Simulation summary

Crystal; Symmetry; System; Theory; Remark; Result
asymmetric 43.2° grain boundary (5 -8 4)/(-10 -2 1) (Σ35) in CsCl-type RhAl; -; -; PBEsol + Landauer transport; the same calculation in r2SCAN missed its lab check on pure metals' clean boundaries; "specific resistance 3.19 fΩ m²; mean electron reflection probability for incidence from the (5 -8 4) grain 57.5 %; mean electron reflection probability for incidence from the (-10 -2 1) grain 60.8 %; area-normalized Landauer conductance 0.1851 ×10¹⁵ S/m²"
TiN; Fm-3m; Ag impurity, chemical potentials bounded by the elemental phases or spontaneous vacancy formation, competing compounds not considered; optB86b-vdW on r2SCAN geometries; not checked against measurements; "equilibrium activation energy for diffusion by the interstitial mechanism, relative to its most stable site (Ti-rich limit) 7.34 eV; equilibrium activation energy for diffusion by the interstitial mechanism, relative to its most stable site (N-rich limit) 9.65 eV"
H2O* → OH* + H* on Co(0001); -; -; harmonic transition-state theory on RPBE//rev-vdW-DF2; -; "log10 kf(200 °C) in s⁻¹ 2.8; log10 kf(300 °C) in s⁻¹ 4.5; log10 kf(400 °C) in s⁻¹ 5.7; log10 of the reverse rate coefficient in s⁻¹ per surface site at 300 °C, for unit coverages of the reacting species 1.6; log10 of the probability of reaction per surface impingement from the gas at 300 °C -10.4"
sinoite (Si2N2O); -; O_N, charge +1, atom: Si with 2 O at 1.60 to 1.80 Å and 2 N at 1.69 Å, 1.8 Å from the defect; PBEsol ΔSCF on r2SCAN geometries; "such values missed their lab check; the frozen core may make Si's shifts 10 to 20% too large"; Si 2p core-electron binding energy shift (ΔCEBE) relative to the pristine lattice 1.53 eV
Hf(MeCp)2Me(OMe) adsorbed on hydroxylated α-Al2O3(0001), with 15.3 bridging OH per nm²; -; not dissociated, surface concentration 0.73E14 cm-2; HSE06-D3//r2SCAN+rVV10; not checked against measurements; E_slab+ads − E_slab − E_ads,free -1.18 eV
low-density amorphous InGaZnO4 (4.75 g/cm³); -; "Ga atom (bonded to 3 O and 1 H; to 4 O without the defect; 1.75 Å from the defect) at an O vacancy holding one H (charge +1; as H on metal; the missing O was bonded to 2 Ga and 1 Zn; nearest metals Ga at 1.7 Å, Ga at 1.9 Å, Zn at 2.3 Å, Ga at 3.6 Å and In at 3.8 Å)"; DFT-r2SCAN; "not checked against measurements; a learned potential made the glass; without the cell's charged background, about 0.2 eV higher per unit of positive charge; with the core hole its sign may differ"; "initial-state ΔBE(Ga 1s) vs. the Ga mean in the defect-free film 0.47 eV; initial-state chemical shift of the Ga 1s XPS binding energy from the same atom's defect-free value 0.83 eV"
wurtzite AlN; P6_3mc; S_N-V_Al, charge -2, atom: S with 3 Al at 2.20 to 2.23 Å, part of the defect; r2SCAN ΔSCF; such values missed their lab check, which had only other elements; "S 2p core-level binding energy shift relative to substitutional S on the N site in charge state +1 -2.22 eV; S 2p initial-state CLS vs. S_N (q = +1) -2.14 eV; final-state relaxation contribution to the S 2p BE shift (reference: S on the N sublattice at charge +1) -0.08 eV"
one Bi atom on free-standing monolayer 1H-MoSe2 with two neighbouring empty Se columns; -; -; r2SCAN+rVV10; this method missed its lab check; "binding energy at the global-minimum site with respect to the free atom, positive if bound 2.99 eV; energy of the transition state for crossing the sheet, with the free atom as zero -1.05 eV; most favorable site energy measured from bulk bismuth -0.44 eV; transition-state energy for passing through the sheet, relative to bulk Bi 1.50 eV; energy at the most stable site relative to an adatom on the pristine sheet -2.66 eV; transition-state energy of through-layer migration, adatom on the pristine layer as reference -0.72 eV"
α-cristobalite SiO2(101) with 4.9 single silanols per nm²; -; "Cl atom (in Cl3H2HfO3Si; bonded to Hf; one of 3 alike) of the adsorbed product of the step Si-O-H* + HfCl4 → Si-O-HfCl3* + HCl (earlier: SiCl4 binds at O-H and loses Cl as HCl, then H2O replaces the grafted group's Cl with OH, releasing HCl (three times)), coverage 0.61 per nm²"; HSE06 ΔSCF on r2SCAN+rVV10 geometries; "its lab check passed, but had no case like this; the product may have lower forms"; Cl 2p3/2 binding energy (referenced to the vacuum level of the adsorbate-free surface, calibrated to one measured line) 204.57 eV
Zr2CuGe4; Cmcm; DFT-r2SCAN optimised structure, c0 < a0 < b0; DFT-HSE06; -; ballistic-limit conductance per cross-sectional area, current crossing the (111) plane 0.348 ×10¹⁵ S/m²
process CFBrI(g) + e⁻ → CFI(g) + Br⁺(g) + 2e⁻; -; -; ωB97M-V//ωB97X-D3(BJ); not checked against measurements; 0 K thermochemical threshold energy 13.68 eV
Ru_3 cluster on the clean wurtzite ZnO(10-10) surface; -; minimum-energy piled-up or vertical arrangement; r2SCAN+rVV10; -; "minimum Ru–Ru distance within the cluster 2.29 Å; d_min to surface O 2.08 Å; qB(cluster) 0.39 e; cluster-projected net spin moment, Hirshfeld scheme 5.9 μB; binding energy of the cluster to the surface, relative to the free cluster in the same frozen geometry (positive if bound) 4.13 eV"
amorphous WO3 with 4.1 OH per nm² (a model of tungsten's native oxide); -; reaction OH* + Hacac → acac* + H2O (Hacac = acetylacetone (enol)), 1.46 nm² cell, gas at 10 Pa; transition-state theory on ωB97M-V//r2SCAN+rVV10; "r2SCAN+rVV10 missed its lab check on sticking probabilities; one patch of a glass that a learned potential made; other bonds change too; with estimated vibrations"; "log10 of the net turnover frequency in s⁻¹ at 150 °C, neglecting competing reactions -6.8; log10 of the net turnover frequency in s⁻¹ at 250 °C, neglecting competing reactions -5.8; log10 of the net turnover frequency in s⁻¹ at 350 °C, neglecting competing reactions -5.1; log10 of the net turnover frequency in s⁻¹ at 450 °C, neglecting competing reactions -4.6"
the asymmetric 90° grain boundary (0 0 -1)/(2 -1 0) in D022 Al3Ti; -; -; PBEsol + Landauer transport; the same calculation in r2SCAN missed its lab check on pure metals' clean boundaries; "specific resistance 2.99 fΩ m²; mean electron reflection probability for incidence from the (0 0 -1) grain 59.3 %; mean electron reflection probability for incidence from the (2 -1 0) grain 61.3 %; area-normalized Landauer conductance 0.2019 ×10¹⁵ S/m²"
gaseous Ga(OAc)2; -; name: bis(acetato)gallium; ωB97M-V//ωB97X-D3(BJ); -; "Ga 4s contribution to the orbital occupied by the extra electron in the rearranged anion 45 %; O 2p contribution to the orbital occupied by the extra electron in the rearranged anion 31 %; Ga 4p contribution to the orbital occupied by the extra electron in the rearranged anion 18 %; ⟨r²⟩^(1/2) of the extra electron's orbital in the rearranged anion 2.1 Å"
gas-phase fragmentation of RuO2(OH)2⁺ to O⁺ and neutral RuO(OH)2; -; -; ωB97M-V//ωB97X-D3(BJ); "not checked against measurements; a ground state's spin is unsure"; reaction energy for dissociation at 0 K 7.31 eV
Si at the Σ9 symmetric tilt GB in fcc Ir with boundary plane (221) and tilt axis [1-10]; -; interstitial site, solute coverage 2.25 atoms/nm²; PBEsol + Landauer transport; "the same calculation in r2SCAN missed its lab check on pure metals' clean boundaries; may not be converged"; "added area-specific resistance vs. the undoped boundary 0.078 fΩ m²; specific resistance 0.689 fΩ m²; electron reflection coefficient R (mean) 57.7 %; area-normalized Landauer conductance 0.8372 ×10¹⁵ S/m²"
Ti2/MoS2 monolayer, freestanding, with 1 in 16 top S atoms vacant; -; most stable cluster geometry obtained, surface reaction not included; r2SCAN+rVV10; "this method missed its lab check; rests on an intact structure that is metastable against reacting with the surface; the flat form isn't level"; "energy per atom above the bulk-metal reference 0.78 eV; average binding energy per atom of the supported cluster, free-atom reference (positive = bound) 4.09 eV"
CH3CH on Si-terminated RhSi(011) (MnP prototype, axes b < a < c); -; -; optB88-vdW//rev-vdW-DF2; the same calculation in rev-vdW-DF2 missed its lab check; energy of formation from CH4(g) and H2(g) 1.43 eV
SiHF2* → SiHF* + F* on W(110); -; -; harmonic transition-state theory on RPBE//rev-vdW-DF2; -; "log10 kf(200 °C) in s⁻¹ 9.6; log10 kf(300 °C) in s⁻¹ 10.2; log10 kf(400 °C) in s⁻¹ 10.6; log10 of the reverse rate coefficient in s⁻¹ per surface site at 300 °C, for unit coverages of the reacting species 8.9"
amorphous In-Ga-Zn oxide (In:Ga:Zn = 2:1:3); -; "O atom (bonded to 1 In, 1 Ga and 2 Zn; 2.79 Å from the defect) at an O vacancy holding two H (charge 0; as two H on metals; the missing O was bonded to 1 In, 1 Ga and 2 Zn; nearest metals Ga at 1.9 Å, Zn at 2.1 Å, Zn at 2.1 Å, In at 2.4 Å and Zn at 3.3 Å)"; DFT-r2SCAN; "such values missed their lab check; a learned potential made the glass"; "¹⁷O C_Q -4.20 MHz; asymmetry parameter η of the electric field gradient tensor 0.76"
amorphous HfO2 with 6.7 OH per nm²; -; reaction O-H* + EtI → O-C2H5* + HI (EtI = iodoethane), 1.19 nm² cell; rev-vdW-DF2//r2SCAN+rVV10; "not checked against measurements; one patch of a glass that a learned potential made"; "reaction energy with the products still adsorbed, referenced to the separated reactants -0.11 eV; reaction energy to the fully separated products, referenced to the separated reactants 0.29 eV; energy required to desorb the gaseous product 0.40 eV"
wurtzite AlN doped with 83.3% Ga on the cation sites; -; cell and ions relaxed to zero stress, one Ga40Al8N48 SQS cell, single ferroelectric domain; DFT-PBEsol; not checked against measurements; "elastic stiffness C11 349 GPa; elastic stiffness C12 129 GPa; elastic stiffness C13 95 GPa; elastic stiffness C33 382 GPa; elastic stiffness C44 94 GPa"
sphalerite-structure GaN:(Ca,Ta) with 25 at.% Ca and 12.5 at.% Ta relative to all cations; -; zero pressure, one Ga30Ca12Ta6N48 SQS; DFT (LDA); not checked against measurements; total energy relative to the wurtzite structure 40.7 meV per formula unit